{"formula": "ruthenium metal (Ru)", "sg": "P63/mmc", "case": "[2-1-10] compression with full transverse and shear relaxation", "xc": "r2SCAN meta-GGA", "separation r(Ru–Ru) of the neighboring atoms pulled apart most under compression to 10% strain [angstrom]": 2.644, "separation r(Ru–Ru) of the neighboring atoms pulled apart most under compression to 12% strain [angstrom]": 2.655}